{"formula": "Ge2SiSn", "sg": "Pm", "case": "+0.75% isotropic strain within the (100) plane", "xc": "GGA-PBE", "average DOS within approximately ±0.4 eV of the Fermi level [states/eV per atom]": 0.079, "strain energy E_s [meV per atom]": 1.036, "direction-averaged in-plane stress σ_ip (positive for tension) [GPa]": 0.903}
{"formula": "Al5Ta", "sg": "R-3c", "xc": "r²SCAN", "average DOS within approximately ±0.4 eV of the Fermi level [states/eV per atom]": 0.250}
{"formula": "Ba2FeNbO6", "sg": "P4/mmm", "case": "alternating spin-up and spin-down (100) planes", "xc": "GGA-PBE", "average DOS within approximately ±0.4 eV of the Fermi level [states/eV per atom]": 0.172, "max. atomic spin moment m_s [μB]": 3.514, "ΔE relative to the FM-initialized calculation [meV per Fe atom]": -27.09}
{"formula": "MoReS4", "sg": "P-3m1", "case": "at 2 GPa", "xc": "PBE+D3(BJ)", "average DOS within approximately ±0.4 eV of the Fermi level [states/eV per atom]": 0.438}